diamond cubic silicon, W_{i} center, charge +1, spin 1/2, about C3v symmetry, nucleus: Si with 4 Si at 2.34 to 2.35 Å, 4.84 Å from the atom with the most spin
functional: DFT-HSE06
remark: sensitive to the k-mesh; rough, as it's sensitive to the k-mesh; the isotropic part lacks core polarization
²⁹Si isotropic hf coupling (Axx + Ayy + Azz)/3: -46.5 MHz
anisotropic HF interaction constant b for ²⁹Si (defined by A∥ = a + 2b): -8.56 MHz

4H-silicon carbide (P63mc), Ti_{Si} center, 4H polytype, charge -1, spin 1/2, on the quasi-cubic site of Si, about C1 symmetry, nucleus: Si with 4 C at 1.83 to 1.90 Å, 3.15 Å from the atom with the most spin
functional: DFT-HSE06
remark: not fully relaxed; sensitive to the k-mesh; the isotropic part lacks core polarization
²⁹Si isotropic hf coupling (Axx + Ayy + Azz)/3: -21.2 MHz
anisotropic HF interaction constant b for ²⁹Si (defined by A∥ = a + 2b): -1.18 MHz

beta-silicon nitride, Mn_{Si} center, charge 0, spin 3/2, about Cs symmetry, nucleus: Si with 4 N at 1.73 to 1.75 Å, 3.1 Å from the atom with the most spin, mean of 2 alike
functional: PBEsol on HSE06 geometries
remark: the isotropic part lacks core polarization
²⁹Si isotropic hf coupling (Axx + Ayy + Azz)/3: -9.96 MHz
anisotropic HF interaction constant b for ²⁹Si (defined by A∥ = a + 2b): -0.96 MHz

zinc-blende Si0.5Ge0.5, H_{i} center, an ordered alloy, charge 0, spin 1/2, about C3v symmetry, nucleus: Si with 4 Ge at 2.40 to 2.41 Å, 6.11 Å from the atom with the most spin, mean of 3 alike
functional: r2SCAN on HSE06 geometries
remark: this charge is never the stable one; probably depends on the cell's size; sensitive to the k-mesh; the isotropic part lacks core polarization
²⁹Si isotropic hf coupling (Axx + Ayy + Azz)/3: -3.04 MHz
anisotropic HF interaction constant b for ²⁹Si (defined by A∥ = a + 2b): -1.28 MHz

sinoite (disilicon dinitride oxide), O_{N}–V_{N} complex, charge +1, spin 1/2, about C1 symmetry, nucleus: Si with 1 O at 1.61 Å and 2 N at 1.70 to 1.72 Å, with the most spin
functional: r2SCAN on HSE06 geometries
remark: this charge is never the stable one; the isotropic part lacks core polarization
²⁹Si isotropic hf coupling (Axx + Ayy + Azz)/3: -380 MHz
anisotropic HF interaction constant b for ²⁹Si (defined by A∥ = a + 2b): -32.7 MHz

alpha-quartz silicon dioxide, As_{Si}–H_{i} complex, charge +1, spin 1/2, about C1 symmetry, nucleus: Si with 4 O at 1.60 to 1.65 Å, 3.19 Å from the atom with the most spin
functional: DD-PBE0 on HSE06 geometries
remark: this charge is never the stable one; the isotropic part lacks core polarization
²⁹Si isotropic hf coupling (Axx + Ayy + Azz)/3: -14.4 MHz
anisotropic HF interaction constant b for ²⁹Si (defined by A∥ = a + 2b): -1.48 MHz